When SnS (space group P2_1/m, no. 11) is calculated with r2SCAN+rVV10, the median energy of the optical transitions is 2.882 eV. We ran B3PW91 on ZrMo2O8 (space group C2/c) and found that its median energy of the optical transitions is 8.586 eV. When ordered Sn0.5Si0.5C3 (space group I-4, no. 82) is calculated with HSE12, the median energy of the optical transitions is 8.129 eV. When GaAl2N3 (space group Cc, no. 9) is calculated with HSE06, the median energy of the optical transitions is 9.776 eV.